First-principles data

[DFT (r2SCAN)] Ni4Pt3 in R-3m, (0001) surface: work function Φ = 5.16 eV
[DFT (r2SCAN)] KCuAu4 in Cmmm, (221) surface: work function Φ = 3.89 eV
[DFT (r2SCAN)] Sc3CO2 in Immm, (010) surface: work function Φ = 2.65 eV
[DFT (LDA)] Ni7AlP in Pmmm, (115) slab, no spin: work function Φ = 5.30 eV
[DFT (r2SCAN)] Pt2Ge in P-3, (10-10) slab: work function Φ = 4.95 eV
[DFT (r2SCAN)] Pd2Pt3Al2 in Ibam, (010) surface: work function Φ = 4.76 eV
[DFT-PBEsol] NaY2S3 in P-3m1, (0001) slab: work function Φ = 1.32 eV
[DFT-PBEsol] perovskite-type YRh3B in Pm-3m, (111) surface: work function Φ = 4.57 eV
[r²SCAN+rVV10] cesium (Cs) in Im-3m, (310) slab: work function Φ = 2.00 eV [observed: Cs (Im-3m): work function 1.94 eV (mean of literature values)]
[DFT (r2SCAN)] Ir2Ga in P2/m, (112) slab: work function Φ = 5.11 eV
[DFT (r2SCAN)] Fe2Al2Ge in C2/m, (310) slab: work function Φ = 4.53 eV
[DFT (r2SCAN)] LiMgAl2 in I4/mmm, (112) slab: work function Φ = 3.96 eV
[DFT (r2SCAN)] Zr3In in Pmma, (116) surface: work function Φ = 4.12 eV
[DFT (r2SCAN)] HfWC2 in P63/mmc, (10-13) slab: work function Φ = 3.54 eV
[DFT (r2SCAN)] RuIr3Ga4 in Im-3m, (100) slab: work function Φ = 4.58 eV
[DFT (r2SCAN)] Mn5FeCo6 in Cmmm, (132) surface: work function Φ = 4.50 eV
[DFT (r2SCAN)] Ti8O15 in P-1, (1-11) slab: work function Φ = 4.55 eV
[DFT (r2SCAN)] LaRu in Cmcm, (010) slab: work function Φ = 2.67 eV
[DFT-PBEsol] TaNbRe2 in Fm-3m, (211) slab: work function Φ = 4.16 eV
[DFT-PBEsol] V6NiGe in Pm-3, (211) slab: work function Φ = 4.22 eV
[DFT (r2SCAN)] CsRuIr3As4 in Pma2, (100) surface: work function Φ = 2.00 eV
[DFT (r2SCAN)] ScNb2C3 in P-3m1, (01-12) slab: work function Φ = 3.79 eV
[DFT (r2SCAN)] Mn4FeCo3 in Immm, (100) slab: work function Φ = 3.68 eV
[DFT (r2SCAN)] Ni2AlSi in P4/mmm, (111) slab, no spin: work function Φ = 4.89 eV